Relaxed structures from a DFT study of interstitial H near the interface of HfO2/SiO2 on Si0.75Ge0.25(001) strained to Si

They can include metastable forms and reference structures, such as a clean host or a free molecule. Learned potentials proposed many of the starting structures, and made any amorphous part.

A periodic cell (Ge44H9Hf66O260Si200, charge -1), relaxed in HSE06:
579
Lattice="10.8885 10.8885 0 -10.8885 10.8885 0 1.0626 -0.3853 38.1647" pbc="T T T"
O -2.57 8.128 0.139
O -8.046 13.646 0.09
O 2.844 13.645 0.09
O -2.57 19.017 0.14
Si -1.412 9.266 0.213
Si -6.846 14.744 0.237
Si 4.043 14.743 0.237
Si -1.412 20.155 0.214
Si 1.596 1.742 0.34
Si 2.001 7.062 0.301
Si -6.82 9.386 0.291
Si 4.071 9.387 0.29
Si 1.598 12.629 0.34
Si 1.999 17.949 0.303
Si -3.682 6.982 0.412
Si -3.682 17.87 0.414
Si -1.755 3.561 0.503
Si -3.395 12.684 0.51
Si 7.493 12.683 0.508
Si -1.755 14.45 0.505
Si 0.249 8.139 1.509
Si 0.247 19.027 1.512
Si 3.06 5.501 1.645
Ge -5.3 8.181 1.64
Ge 5.588 8.181 1.642
Ge -8.062 10.941 1.554
Si -2.381 10.931 1.647
Ge 2.828 10.94 1.554
Si 8.506 10.932 1.647
Si -5.216 13.662 1.625
Si 5.673 13.661 1.625
Si 3.061 16.388 1.646
Ge -2.584 5.384 1.742
Ge -2.585 16.273 1.745
Ge 0.063 2.755 1.771
Ge 0.064 13.642 1.772
Si -6.596 12.259 2.942
Si 4.294 12.257 2.943
Ge 1.548 4.213 3.005
Si -1.074 6.783 2.957
Si -9.374 9.524 2.978
Si 1.516 9.523 2.978
Ge -3.875 9.611 2.982
Ge 7.013 9.611 2.984
Ge 1.549 15.099 3.006
Si -1.077 17.673 2.962
Si -3.979 4.094 3.141
Si -6.557 6.801 3.111
Si 4.33 6.801 3.112
Si -3.98 14.983 3.143
Si -1.126 1.289 3.177
Si -1.125 12.177 3.178
Ge -2.481 8.15 4.345
Si -2.548 2.714 4.426
Si 0.191 5.507 4.442
Si -7.981 8.199 4.37
Si 2.907 8.199 4.372
Si -5.282 10.931 4.379
Si 5.606 10.93 4.384
Ge -7.96 13.621 4.358
Si -2.547 13.602 4.426
Ge 2.93 13.619 4.359
Si 0.192 16.394 4.443
Ge -2.485 19.04 4.351
Si -5.244 5.472 4.519
Si 5.643 5.473 4.521
Si -10.635 10.843 4.476
Si 0.255 10.841 4.475
Si -3.921 12.258 5.749
Si 1.583 1.368 5.804
Si -1.163 4.095 5.781
Si 4.251 4.104 5.784
Si -3.845 6.827 5.819
Si 7.036 6.829 5.826
Si 1.559 6.855 5.753
Si -6.61 9.55 5.765
Si -1.151 9.515 5.772
Si 4.278 9.547 5.77
Si 1.584 12.253 5.804
Si 6.971 12.258 5.752
Si -1.165 14.984 5.78
Si 4.254 14.991 5.783
Si 1.56 17.744 5.751
Si -1.15 20.405 5.774
Ge -2.54 10.891 7.128
Ge 8.349 10.889 7.132
Ge -5.281 13.609 7.145
Ge 5.607 13.606 7.147
Si 0.202 2.732 7.158
Si -2.487 5.468 7.177
Ge 2.896 5.48 7.158
Si -5.229 8.196 7.151
Ge 0.178 8.15 7.175
Si 5.652 8.196 7.165
Si -7.929 10.93 7.165
Si 2.959 10.929 7.17
Si 0.204 13.62 7.154
Si -2.487 16.36 7.175
Ge 2.899 16.369 7.154
Ge 0.177 19.036 7.173
Si -1.155 1.365 8.518
Ge -3.897 4.117 8.547
Si 1.532 4.105 8.545
Si -6.566 6.821 8.519
Si 4.309 6.819 8.535
Ge -9.322 9.569 8.541
Si -1.166 12.263 8.511
Ge -3.901 15.011 8.544
Si 1.531 14.996 8.539
Si -1.171 6.799 8.599
Si -3.89 9.538 8.553
Si 7.003 9.535 8.558
Ge 1.559 9.574 8.55
Si -6.604 12.261 8.583
Si 4.287 12.257 8.588
Si -1.171 17.686 8.599
Si 2.935 2.793 9.898
Si -5.271 5.473 9.936
Si 5.619 5.478 9.941
Ge -7.916 8.168 9.935
Si -2.538 8.189 9.936
Si 8.352 8.186 9.941
Si -5.205 10.917 9.929
Si 0.128 10.904 9.903
Si 5.684 10.909 9.935
Si 11.024 10.885 9.907
Ge -2.528 13.597 9.948
Si 2.936 13.685 9.889
Si 0.204 16.333 9.946
Si 0.2 5.446 9.952
Ge 2.959 8.175 9.954
Ge 8.352 13.574 9.951
Si 1.545 1.386 11.121
Si 1.526 12.303 11.117
Si -1.191 4.104 11.279
Si 4.293 4.12 11.346
Si -3.914 6.831 11.27
Si 1.554 6.809 11.328
Si 6.981 6.823 11.275
Si 9.717 9.517 11.35
Si -6.521 9.557 11.276
Si -1.21 9.556 11.343
Si 4.368 9.554 11.291
Si -1.208 15.026 11.288
Si 4.295 15.005 11.345
Si 1.57 17.7 11.301
Si -3.895 12.237 11.383
Si 7.002 12.21 11.404
Ge 0.162 2.643 12.54
Ge -7.95 10.977 12.505
Ge 2.928 11.001 12.474
Ge 0.163 13.577 12.541
Ge -2.569 5.471 12.675
Si 2.971 5.542 12.71
Ge -5.209 8.188 12.74
Si 0.189 8.189 12.668
Ge 5.683 8.18 12.749
Si -5.237 13.629 12.742
Si 5.645 13.619 12.738
Ge -2.514 16.442 12.708
Si 2.956 16.417 12.692
Si 0.178 18.987 12.677
Si 8.347 10.83 12.798
Si -2.56 10.882 12.796
Si -9.277 9.553 13.841
Ge 1.556 4.067 13.872
Si 1.615 9.613 13.856
Ge 1.476 15.051 13.907
Si -6.608 12.221 14.048
Si 4.21 12.276 14.029
Si -1.161 6.848 14.057
Si -1.14 12.243 14.056
Si 9.766 12.184 14.062
Si -3.916 15.028 14.096
Si 6.97 14.983 14.136
Si 4.225 6.928 14.198
Si 4.225 17.796 14.169
Si -1.338 17.976 14.154
Ge -3.861 9.525 14.334
Ge 6.993 9.536 14.339
Si 2.629 2.486 15.216
Si 0.007 5.202 15.205
Si 2.575 13.451 15.199
Si -0.115 16.264 15.158
Si 0.548 0.143 15.286
Si -2.191 2.957 15.296
Si -7.647 8.768 15.322
Si 3.238 8.81 15.324
Si 4.993 10.494 15.327
Si 0.524 11.095 15.281
Si -2.209 13.919 15.286
Si 5.827 5.731 15.446
Si -5.052 5.753 15.43
Si -5.849 10.418 15.368
Si -2.647 7.827 15.614
O 1.565 1.352 15.711
O 1.532 12.301 15.718
O -1.134 15.07 15.747
O -1.096 4.098 15.769
O -3.831 6.743 15.873
O 7.085 6.65 15.918
Si 7.616 8.158 16.242
H 0.76 5.809 16.323
H 0.706 16.781 16.281
O 3.043 3.281 16.571
O -2.747 13.145 16.628
O 8.16 13.088 16.645
O 3.061 14.186 16.566
O 0.293 10.272 16.691
H 5.223 10.928 16.736
O 0.32 21.127 16.711
O 2.46 8.67 16.799
H -5.607 10.844 16.777
O 2.489 19.533 16.81
O 5.101 5.325 16.855
O 5.14 16.271 16.86
O -2.003 8.062 17.116
H 6.597 8.732 17.178
O -1.963 18.969 17.223
Si 1.266 9.381 17.651
Si 1.295 20.239 17.67
Si 2.581 3.372 18.11
Si -3.02 13.604 18.148
Si 7.865 13.594 18.147
Si 2.594 14.265 18.104
O -4.425 14.406 18.138
O 6.471 14.41 18.08
O 1.063 3.977 18.233
O -0.845 5.917 18.171
O 1.078 14.864 18.236
O -0.822 16.8 18.216
Si 5.301 4.626 18.282
Si -1.101 7.505 18.348
Si 5.318 15.523 18.266
O 0.322 8.268 18.354
Si -1.06 18.384 18.412
O 0.37 19.137 18.409
O -1.665 3.474 18.631
O -1.655 14.354 18.639
O -8.224 12.787 18.738
O 2.672 12.794 18.744
O 3.81 4.202 18.794
Si -0.389 4.489 18.798
O -8.901 10.253 18.828
O 1.947 10.268 18.824
O 3.83 15.097 18.778
Si -0.373 15.364 18.81
O -3.37 12.348 19.085
O 7.5 12.369 19.113
O -4.945 5.562 19.444
O 5.918 5.577 19.449
Si -8.824 11.631 19.666
Si 2.052 11.644 19.667
O -1.865 7.749 19.79
O -1.826 18.612 19.856
O 0.558 1.242 20.04
O 0.55 12.15 20.049
O -4.223 10.068 20.128
O 6.681 10.067 20.146
O -0.18 4.71 20.375
Si -3.354 11.428 20.395
Si 7.542 11.43 20.41
O -0.163 15.564 20.394
O -1.769 11.122 20.64
O 9.128 11.13 20.643
Si -4.517 5.178 20.958
O -7.962 11.466 21.019
O 2.912 11.463 21.02
Si -4.519 16.072 20.955
Si -0.487 1.019 21.221
Si -0.501 11.906 21.221
O -3.073 15.429 21.245
O -3.078 4.526 21.255
Si -1.695 7.978 21.385
Hf -4.895 8.785 21.442
Hf 5.999 8.781 21.449
Si -1.688 18.861 21.44
O -5.618 15.045 21.596
O 5.262 15.049 21.595
O -4.525 6.648 21.664
O 6.364 6.647 21.673
O 3.243 5.76 21.835
O -0.542 8.936 21.795
O -3.839 12.105 21.773
O 7.06 12.104 21.79
O 3.23 16.649 21.836
O -0.562 19.847 21.857
Hf -1.183 4.454 21.982
O -6.737 8.224 22.05
Hf -1.186 15.335 21.987
O -0.85 2.403 22.063
O 4.155 8.226 22.064
O -0.865 13.284 22.072
O -1.577 6.563 22.23
O -3.047 8.542 22.196
O 7.835 8.532 22.229
O 2.839 3.15 22.327
O 1.557 7.707 22.314
O 2.838 14.036 22.332
O -1.561 17.448 22.283
O 1.552 18.605 22.319
Si 3.878 4.367 22.353
Si 3.872 15.258 22.353
O 0.195 0.287 22.499
Si 3.014 7.187 22.54
O 0.169 11.162 22.498
Si 3.009 18.08 22.537
O -5.461 10.241 22.731
O 5.424 10.243 22.735
Hf -7.767 11.928 22.922
Hf 3.121 11.922 22.924
O 0.38 4.801 23.312
Hf 0.698 9.233 23.296
O 0.376 15.681 23.318
Hf 0.709 20.133 23.319
O -8.278 9.963 23.449
O 2.596 9.958 23.447
Hf -3.321 6.621 23.48
Hf -3.328 17.503 23.5
Hf -4.316 11.733 23.666
Hf 6.573 11.73 23.675
O -6.011 12.81 23.726
O 4.879 12.81 23.728
O 1.588 1.825 23.897
O 1.581 12.706 23.888
O 3.833 4.592 24.01
O -4.427 4.998 23.991
O 3.832 15.484 24.01
O -4.433 15.878 23.997
Hf -0.452 1.546 24.11
O -2.043 4.858 24.109
Hf -0.456 12.427 24.112
O -2.048 15.736 24.127
O 3.338 7.202 24.213
O -5.014 7.595 24.214
O 5.869 7.59 24.227
O -2.491 12.858 24.165
O 8.404 12.865 24.164
O 3.342 18.096 24.209
Hf 1.838 3.832 24.34
Hf -6.44 9.188 24.286
Hf 4.444 9.185 24.285
Hf 1.836 14.715 24.34
O 0.566 7.825 24.825
O 0.568 18.716 24.835
Hf -0.474 6.029 24.887
O -2.172 7.43 24.941
O -0.252 10.606 24.897
O 10.642 10.615 24.899
Hf -0.475 16.919 24.886
O -4.671 10.151 25.048
O -2.175 18.318 24.953
O 6.215 10.148 25.053
Hf 5.03 5.904 25.161
O -7.179 11.213 25.246
O 3.707 11.212 25.238
Hf -3.399 14.483 25.184
Hf 7.493 14.488 25.177
Hf 5.034 16.797 25.153
O 0.108 3.062 25.424
O 0.11 13.942 25.425
O 1.364 5.481 25.62
O 1.365 16.368 25.616
O -4.328 12.558 25.681
O 6.566 12.56 25.681
Hf -6.364 13.065 25.865
Hf 4.528 13.067 25.862
O 2.707 3.007 26.059
O 2.708 13.89 26.056
O -5.314 14.885 26.108
O 5.578 14.887 26.097
Hf 2.148 7.311 26.174
O -7.185 8.767 26.187
O 3.701 8.767 26.188
Hf 2.151 18.197 26.175
O -4.199 6.262 26.494
O 6.69 6.257 26.498
O 3.742 6.017 26.676
O -2.284 9.757 26.679
O 8.607 9.76 26.682
O 3.747 16.904 26.672
O -1.111 5.991 26.765
O -1.105 16.879 26.768
Hf -2.594 7.571 26.939
Hf 8.295 7.569 26.947
Hf -4.064 10.639 26.907
Hf 6.825 10.637 26.91
O 1.456 0.767 27.026
O 1.276 9.113 27.037
Hf -0.365 10.419 26.951
Hf 10.525 10.422 26.954
O 1.453 11.652 27.023
O 1.278 20.004 27.04
O -2.909 3.746 27.072
Hf -7.87 10.462 27.077
Hf 3.018 10.463 27.073
O -2.911 14.631 27.079
O -0.962 1.449 27.208
O -0.965 12.334 27.207
Hf 0.933 2.705 27.322
Hf 0.932 13.59 27.322
O -6.202 11.787 27.516
O 4.688 11.785 27.511
O -4.392 8.823 27.721
O 6.499 8.82 27.723
Hf -4.384 4.91 28.059
Hf -4.384 15.797 28.065
O 1.934 6.893 28.232
O -0.919 7.926 28.18
O 1.937 17.781 28.231
O -0.918 18.813 28.186
O -3.633 12.02 28.34
O 7.256 12.022 28.34
O -0.508 3.907 28.362
O -0.507 14.791 28.363
O 2.234 3.778 28.485
Hf -2.02 13.376 28.543
Hf 8.868 13.38 28.541
O 2.235 14.665 28.483
O -5.988 14.568 28.647
O 4.902 14.567 28.637
Hf 3.373 5.461 28.659
O -2.869 6.166 28.707
Hf 3.375 16.347 28.656
O -2.867 17.051 28.711
Hf -0.937 5.851 28.906
Hf -0.934 16.736 28.906
O -5.677 6.393 29.008
O 5.211 6.394 29.01
O -8.119 9.706 29.042
O 2.768 9.707 29.038
O -0.273 10.319 29.032
O 10.617 10.319 29.032
Hf 0.826 8.501 29.138
Hf 0.827 19.389 29.14
Hf -5.299 12.761 29.363
Hf 5.589 12.763 29.36
O 0.915 1.86 29.524
O 0.915 12.746 29.522
Hf -5.125 8.33 29.551
Hf 5.762 8.33 29.552
O -3.596 14.34 29.573
O 7.292 14.344 29.57
O -5.487 10.48 29.815
O 5.4 10.48 29.812
O -7.164 12.388 30.061
O 3.725 12.389 30.058
O 0.168 6.927 30.273
O 0.173 17.812 30.273
Hf 2.351 2.962 30.365
O -1.627 12.746 30.431
O 9.26 12.749 30.429
Hf 2.35 13.849 30.364
O 2.885 5.098 30.541
O -3.514 8.21 30.534
O 7.374 8.21 30.534
O 2.888 15.984 30.538
Hf -7.282 10.359 30.688
Hf 3.605 10.36 30.686
Hf -0.001 11.362 30.744
Hf 10.887 11.364 30.745
O -1.35 4.635 30.915
O -1.35 15.522 30.916
O 0.896 9.347 31.046
O 0.892 20.235 31.047
O -6.476 8.475 31.059
O 4.41 8.476 31.059
O -5.039 13.371 31.407
O 5.849 13.374 31.404
Hf -2.965 14.116 31.562
Hf 7.923 14.117 31.56
O 1.94 0.833 31.762
O 1.059 3.673 31.827
O 1.943 11.722 31.761
O 1.059 14.561 31.826
Si -0.31 4.481 32.129
Si -3.178 8.398 32.1
Si 7.711 8.398 32.1
Si -0.31 15.369 32.131
O 3.506 3.377 32.222
O -3.819 4.912 32.242
O 3.506 14.264 32.222
O -3.82 15.8 32.244
Hf 0.268 7.852 32.304
Hf 0.269 18.74 32.305
O 2.394 7.202 32.421
O -1.721 7.833 32.356
O -1.012 10.974 32.44
O 9.875 10.977 32.439
O 2.395 18.09 32.42
O -1.72 18.722 32.355
O -3.424 9.94 32.485
O 7.465 9.94 32.484
Hf 2.511 5.175 32.62
Hf 2.512 16.063 32.62
Si -6.064 13.475 32.675
Si 4.826 13.476 32.673
O 0.349 5.798 32.774
O -3.077 12.581 32.795
O 7.808 12.582 32.792
O 0.349 16.686 32.776
O -4.384 7.579 32.913
O 6.505 7.579 32.913
O -7.679 9.828 32.862
O 3.21 9.829 32.862
O -6.644 11.995 33.036
O 4.248 11.995 33.035
O 4.73 5.943 33.104
Hf -6.835 7.941 33.124
Hf 4.052 7.941 33.124
Si -2.479 11.124 33.09
Si 8.407 11.125 33.089
O 4.73 16.83 33.103
O -1.121 3.572 33.236
Si -8.151 11.35 33.152
Si 2.74 11.351 33.151
O -1.119 14.46 33.238
Si -4.511 5.929 33.251
Si 6.377 5.93 33.252
O -5.465 14.186 34.012
O 5.425 14.187 34.011
O 0.292 8.704 34.094
O 0.292 19.592 34.095
O 1.914 0.771 34.465
O 1.915 11.662 34.464
O 2.44 5.191 34.579
O 2.441 16.079 34.578
O -3.703 5.832 34.662
O -2.628 10.941 34.712
O 8.259 10.942 34.71
O -3.703 16.721 34.663
Si -0.909 3.417 34.897
Si -0.908 14.305 34.899
O 3.416 7.598 34.977
O 3.417 18.486 34.977
O 0.617 2.869 35.234
O 0.618 13.758 35.236
O -1.264 4.892 35.434
O -1.628 7.447 35.404
O -2.096 13.37 35.426
O 8.792 13.371 35.425
O -1.264 15.781 35.435
O -1.628 18.335 35.404
O 3.482 2.516 35.488
Si -0.135 8.123 35.529
O 3.482 13.406 35.488
Si -5.783 13.663 35.54
Si 5.106 13.664 35.539
Si -0.135 19.011 35.529
Si 1.951 1.94 35.598
Si -2.405 6.046 35.626
Si 2.44 6.438 35.602
Si 1.952 12.829 35.598
Si -2.405 16.934 35.627
Si 2.441 17.326 35.602
Si -3.087 12.112 35.724
Si 7.801 12.113 35.723
O -4.697 12.439 35.662
O 6.191 12.44 35.661
O 0.934 6.967 35.876
O 0.934 17.855 35.875
O -0.078 9.19 36.78
O -5.451 14.652 36.793
O 5.438 14.652 36.792
O -0.077 20.078 36.781
O 1.864 1.242 37.052
O 2.84 5.867 37.07
O -3.025 5.979 37.12
O 1.866 12.129 37.051
O 2.839 16.754 37.071
O -3.025 16.868 37.122
H -5.11 9.573 37.245
H 5.783 9.574 37.247
O -2.78 11.654 37.229
O 8.108 11.654 37.227
H -0.208 3.609 37.344
H -0.207 14.499 37.347
O -6.869 7.904 37.981
O 4.023 7.904 37.978
